Simulation summary

Formula & Symmetry & System & Method & Theoretical E_gap [eV] \\
\hline
tetragonal Cs2SeF2Cl4 & I4/mmm, tetragonal & uniaxial [110] strain of +2.25% & DD-RSH-CAM & 4.94 \\